r²SCAN+rVV10 run on strontium hydroxide chloride(10-13) slab [P63mc] finished: surface energy σ = 0.58 J/m²
Boltzmann equation in the hybrid HSE06 run on defect chalcopyrite ZnGa2Te4 [I-4], temperature: 300 finished: HSE06-BTE ⟨κ_l⟩ at 300 K = 5.25 W/(m K), phonon thermal conductivity κ_ph in the direction where it is lowest, from the Boltzmann equation with HSE06 at 300 K = 4.88 W/(m K), κ_ph anisotropy ratio (max/min, 300 K, HSE06-BTE) = 1.23, mean ratio of phonon linewidth to phonon frequency at 300 K from the Boltzmann equation with HSE06 force constants = 0.84 %, relative coherence contribution to the lattice thermal conductivity at 300 K (BTE, HSE06) = 0.77 %
the Boltzmann equation for a metal (on r²SCAN's electron-phonon coupling, with PBEsol's spin-orbit correction) run on Sc5GeTe4 [I4/m] finished: electron mean free path λ at 300 K (r2SCAN, with any SOC correction) = 4.7 nm, ρ_ph(300 K) from r2SCAN with any SOC correction = 42.03 uOhm cm, 300 K resistivity of 8-nm-wide square nanowires from r2SCAN, corrected for spin-orbit interaction where applicable = 42.0 uOhm cm, τ_Drude (300 K, r2SCAN, SOC-corrected where applicable) = 10.6 fs, ratio of the largest to the smallest principal resistivity = 1.61, intrinsic (phonon-limited) resistivity along the easy transport direction at 300 K = 31.44 uOhm cm
r²SCAN+rVV10 run on Sc3GeC [Pm-3m] finished: shear modulus = 93 GPa, tensile modulus = 219 GPa
AMSET without the carriers' screening of phonons (r²SCAN's bands fitted to HSE06's, with spin-orbit coupling) run on CuBe2GaTe4 [I-42m] finished: μ_h (AMSET, 300 K) = 328 cm²/Vs, p-type PF_max (AMSET, 300 K) = 12.0 μW/(cm K²), AMSET-predicted Seebeck coefficient α at n_h = 10¹⁹ cm⁻³ and T = 300 K = 203 μV K⁻¹, figure of merit zT at 300 K and optimal hole doping, using an assumed value of κ_l = 0.23, hole mobility μ_h at 300 K along the second-highest-mobility axis (AMSET) = 364 cm²/Vs, polar optical phonon scattering rate of holes in the pure crystal at 300 K = 13.0 per ps
r²SCAN, from the Fermi surface run on Zr2AlSi2 [P4/mbm] finished: average plasma frequency = 3.78 eV
r²SCAN+U run on nickel niobate(110) slab [C2/c] finished: IP = 8.53 eV
r2SCAN run on Y2NiZnSi2 [Pmm2] finished: minimum over directions of the phonon-limited resistivity ρ at 300 K (r2SCAN, with SOC correction if any) = 23.41 uOhm cm
r2SCAN run on TiVB4 [P6/mmm] finished: V/N = 8.1 Å3/atom
r2SCAN run on La2Pd3Si [Pmm2] finished: V/N = 22.3 Å3/atom
r2SCAN run on CaMg4Ag2 [I4/mmm] finished: density = 3.86 g/cm3, energy relative to competing phases = 110 meV/atom, cohesive energy per atom = 2.18 eV/atom, electronic DOS g(E_F) = 0.41 per eV per atom
r2SCAN run on Zr3SbN [Cmcm] finished: ħω_p (r²SCAN) = 2.83 eV, r2SCAN resistivity of a square wire of width 8 nm at 300 K = 64.5 uOhm cm, ρ_ph(77 K) from Ziman's formula with r2SCAN = 8.20 uOhm cm, τ_Drude(300 K) = 10.5 fs, phonon-limited (1/ρ)(dρ/dT) at T = 300 K from r2SCAN = 0.379 % per K, resistivity ratio of the least conductive to the most conductive direction at the r2SCAN level = 2.21